Simulation summary

Q: What does PBE give for KAg3H2N2 (R3m)?
A: The formation energy is 0.62 eV/atom.

Task: estimate the vdW-DF-C09 result for NbWMoS6 (Cm) (remark: doubtful: it includes the strain energy of another functional's geometry).
Answer: formation energy -1.18 eV/atom

Task: estimate the SevenNet-l3i5+D3(BJ) (machine-learned potential) result for BaPbSr2Hf4O12 (P4/mmm).
Answer: formation energy -3.25 eV/atom

Q: What does LDA give for Cd$_{3}$MgZn$_{2}$Te$_{6}$ (P31m) (remark: doubtful: it includes the strain energy of another functional's geometry)?
A: The formation energy is -0.42 eV/atom.

Task: estimate the MACE-MPA-0+D3(BJ) (machine-learned potential) result for lithium nitrate (R-3c).
Answer: formation energy -1.21 eV/atom
Experiment gives it a formation enthalpy of -483.1 kJ/mol, or -1.001 eV/atom (298 K).

Task: estimate the PBE result for ordered In$_{0.25}$Ga$_{0.75}$Sb (R3m).
Answer: formation energy -0.13 eV/atom

Q: What does PET-OMat-S (machine-learned potential) give for TaW$_{2}$C$_{3}$ (P$\bar{6}$m2)?
A: The formation energy is -0.23 eV/atom.

Task: estimate the r²SCAN+rVV10 result for ordered Hf$_{0.25}$Zr$_{0.75}$O$_{2}$ (C222) (remark: doubtful: it includes the strain energy of another functional's geometry).
Answer: formation energy -3.82 eV/atom